| formula | symmetry | system | functional | remark | ionization potential [eV] | expt. |
|---|---|---|---|---|---|---|
| TiSSe | R3m | sheet, 3 layers | LDA | doubtful: the smearing may have much effect on the result | 6.3 | - |
| MgZnTe<sub>2</sub> | No. 156 | (11-20)-oriented surface, 8.8 Å thick film | PBEsol | - | 5.6 | - |
| LaZnSbO | - | (100) film, about 8 Å thick (on the ordered crystal's own axes), with Bi for the outermost Sb | r²SCAN+D3(BJ) | - | 2.9 | - |
| BaCa<sub>2</sub>As<sub>2</sub> | No. 36 | (100)-oriented surface, 9.3 Å thick film | RPBE | - | 2.9 | - |
| Al<sub>5</sub>PAs<sub>3</sub>Sb | No. 160 | (11-20)-oriented surface, 8.1 Å thick film | LDA | - | 5.4 | - |
| BaCd<sub>2</sub>CTe | No. 156 | (11-20)-oriented surface, 8.8 Å thick film | PBEsol | - | 3.9 | - |
| MgZnO<sub>2</sub> | No. 156 | (11-20)-oriented surface, 4.9 Å thick film | PBE | - | 5.7 | - |
| α-GeTe | No. 160 | (11-20)-oriented surface, 4.2 Å thick film | PBEsol | - | 4.6 | - |
| GeBiSbSe<sub>4</sub> | No. 160 | two-dimensional crystal, 1-layer | rSCAN | doubtful | 5.9 | - |
| In<sub>2</sub>GaAs<sub>3</sub> | - | film, in (11-20) orientation,, approximately 11 Å thick, {110} in cubic notation | PBE | - | 4.9 | - |
| Nb<sub>2</sub>O<sub>5</sub> | No. 59 | (010)-oriented surface, 19.3 Å thick film | PBEsol | - | 5.8 | Nb2O5 (phase not stated): ionisation energy = 7.79 eV |
| InTe | No. 194 | two-dimensional crystal, 1-layer | HSE06@PBE | - | 5.8 | - |
| rocksalt RbF | No. 225 | (001)-oriented surface, 17.2 Å thick film | PBE+D3 | - | 5.7 | - |
| TaNbO<sub>5</sub> | No. 8 | (010)-oriented surface, 5.8 Å thick film | r2SCAN | - | 6.5 | - |
| tetragonal GeO<sub>2</sub> | - | (110)-oriented surface, 6.3 Å thick film | HSE06@PBE | - | 9.5 | - |
| GaAlN<sub>2</sub> | No. 160 | (11-20)-oriented surface, 4.7 Å thick film | PBEsol | - | 5.4 | - |
| Ag2TaNbO6 | R-3 | (11-20) surface, 10.9 Å film | PBEsol | - | 5.7 | - |
| NaLuS<sub>2</sub> | No. 166 | (11-20)-oriented surface, 5.7 Å thick film | PBE+D3 | - | 4.3 | - |
| InAl4P2As3 | R3m | (11-20) surface, 6.0 Å film | PBE | - | 5.4 | - |
| Mg3ZnO4 | P3m1 | (11-20) surface, 8.2 Å film | PBE | - | 5.4 | - |
| rocksalt CaTe | No. 225 | (110)-oriented surface, 8.9 Å thick film | LAK | - | 4.6 | - |
| GeSiO<sub>4</sub> | No. 65 | (010)-oriented surface, 12.3 Å thick film | r2SCAN | - | 8.1 | - |
| NaInTe<sub>2</sub> | No. 140 | (101)-oriented surface, 5.4 Å thick film | PBEsol | - | 4.3 | - |
| WS<sub>2</sub> | - | neutral S vacancy in a sheet, in-plane strain ε<sub>xx</sub> = ε<sub>yy</sub> = +1.2%, 36 atoms per cell | LDA | - | 5.9 | - |